Simulation summary

tetragonal magnesium boron nitride (space group P4/mmm, no. 123), +3% biaxial strain in the (001) plane
functional: PET-OMat-S (machine-learned potential)
remark: without LO-TO splitting
highest zone-center phonon: 1706 cm-1

trigonal HfTi₅C₃ (space group P31m, no. 157)
functional: hybrid DFT (HSE06)
remark: without LO-TO splitting
highest zone-center phonon: 687 cm-1

trigonal CaInVF₆ (space group P312, no. 149), -0.75% uniaxial strain along [0001]
functional: hybrid DFT (HSE06)
remark: without LO-TO splitting
highest zone-center phonon: 504 cm-1

Al6As5Sb (space group P3m1)
functional: DFT (PBEsol)
remark: without LO-TO splitting
highest zone-center phonon: 380 cm-1

CdCN2 (space group I-42d)
functional: DFT (PBEsol)
remark: without LO-TO splitting
highest zone-center phonon: 2061 cm-1

trigonal dititanium nitride (space group P3̄m1, no. 164), on the lattice of Hf2N
functional: PET-OMat-S (machine-learned potential)
remark: without LO-TO splitting
highest zone-center phonon: 462 cm-1

hexagonal WMoS₄ (space group P6̄m2, no. 187)
functional: BEEF-vdW
remark: without LO-TO splitting
highest zone-center phonon: 454 cm-1

tetragonal Cr₅Al (space group P4/mmm, no. 123)
functional: DFT (r2SCAN)
remark: doubtful; without LO-TO splitting
highest zone-center phonon: 325 cm-1

rhombohedral ScAlN₂ (space group R3̄m, no. 166), at 2.5 GPa
functional: DFT (r2SCAN)
remark: without LO-TO splitting
highest zone-center phonon: 711 cm-1

orthorhombic Na₂Pd₃O₄ (space group Immm, no. 71), -2% uniaxial strain along [001]
functional: MACE-MPA-0 (machine-learned potential)
remark: without LO-TO splitting
highest zone-center phonon: 520 cm-1

rhombohedral TaNbCuAl₃ (space group R3m, no. 160), +1% uniaxial strain along [1-100]
functional: PET-MAD-S 1.6 (machine-learned potential)
remark: without LO-TO splitting
highest zone-center phonon: 535 cm-1

NaLiCdO2 (space group C2/m)
functional: HSEsol
remark: without LO-TO splitting
highest zone-center phonon: 572 cm-1

rhombohedral ScIn₃GaN₅ (space group R3m, no. 160)
functional: PET-OMat-S (machine-learned potential)
remark: without LO-TO splitting
highest zone-center phonon: 637 cm-1

trigonal AlB₂P₃ (space group P3m1, no. 156), at 8 GPa
functional: SOGGA
remark: without LO-TO splitting
highest zone-center phonon: 778 cm-1

HfIr2Ga (space group I4/mmm)
functional: DFT (PBEsol)
remark: without LO-TO splitting
highest zone-center phonon: 199 cm-1

rhombohedral Ag₅Sn (space group R32, no. 155)
functional: DFT (r2SCAN)
remark: without LO-TO splitting
highest zone-center phonon: 156 cm-1

VWTaRu (space group F-43m)
functional: DFT (r2SCAN)
remark: without LO-TO splitting
highest zone-center phonon: 226 cm-1

monoclinic HgGe₂ZnTe₄ (space group C2/m, no. 12)
functional: PET-OMat-S (machine-learned potential)
remark: without LO-TO splitting
highest zone-center phonon: 153 cm-1

CGe2Si5 (space group Pmm2)
functional: MACE-MPA-0 (machine-learned potential)
remark: without LO-TO splitting
highest zone-center phonon: 526 cm-1

tetragonal NbCoPtSi₂ (space group I4̄m2, no. 119)
functional: DFT (PBEsol)
remark: without LO-TO splitting
highest zone-center phonon: 576 cm-1

monoclinic CsAlTe₂ (space group C2, no. 5)
functional: PET-OMAD-S (machine-learned potential)
remark: doubtful; without LO-TO splitting
highest zone-center phonon: 358 cm-1

monoclinic Ag₃TiF₇ (space group Cm, no. 8)
functional: DFT (PBEsol)
remark: without LO-TO splitting
highest zone-center phonon: 543 cm-1

rhombohedral TlYTe₂ (space group R3m, no. 160)
functional: DFT (r2SCAN)
remark: without LO-TO splitting
highest zone-center phonon: 174 cm-1

BaCuAlSi2 (space group I-4m2), +1.6% uniaxial strain along [001], other dimensions held
functional: DFT (LDA)
remark: without LO-TO splitting
highest zone-center phonon: 360 cm-1

orthorhombic Ta₅V (space group Cmmm, no. 65)
functional: SevenNet-l3i5 (machine-learned potential)
remark: without LO-TO splitting
highest zone-center phonon: 204 cm-1

monoclinic Sr₂CN₂ClBr (space group Cm, no. 8)
functional: hybrid DFT (HSE06)
remark: without LO-TO splitting
highest zone-center phonon: 2052 cm-1

cubic MgTaRu₂ (space group Fm3̄m, no. 225)
functional: DFT (PBEsol)
remark: without LO-TO splitting
highest zone-center phonon: 337 cm-1

trigonal BiSF (space group P3m1, no. 156)
functional: vdW-DF3-opt2
remark: without LO-TO splitting
highest zone-center phonon: 276 cm-1

tetragonal AgNi₂VS₄ (space group P4̄2m, no. 111), -1.2% uniaxial strain along [110]
functional: DFT (PBEsol)
remark: without LO-TO splitting
highest zone-center phonon: 447 cm-1

orthorhombic hafnium germanate (space group Cmmm, no. 65), +1% biaxial strain in the (001) plane
functional: MACE-MPA-0 (machine-learned potential)
remark: without LO-TO splitting
highest zone-center phonon: 745 cm-1

cubic Ge₆SiO₈ (space group F4̄3m, no. 216)
functional: MACE-MPA-0 (machine-learned potential)
remark: without LO-TO splitting
highest zone-center phonon: 806 cm-1

monoclinic KSbSe₂ (space group C2/c, no. 15)
functional: DFT (r2SCAN)
remark: without LO-TO splitting
highest zone-center phonon: 222 cm-1